Simulation summary

the gas-phase dissociation ZnCl(dmp)⁺ → Zn(dmp)⁺ + Cl (dmp: 3-dimethylaminopropyl) was studied in ωB97M-V//ωB97X-D3(BJ) (remark: not checked against measurements), where its dissociation energy at 0 K equals 2.62 eV.
Within ωB97M-V//ωB97X-D3(BJ), the gas-phase dissociation Si2H5(NiPr2)⁺ → SiH3SiHN(CH(CH3)2)2⁺ + H (parent molecule: (diisopropylamino)disilane) (remark: not checked against measurements) is found to have a dissociation energy at 0 K of 1.88 eV.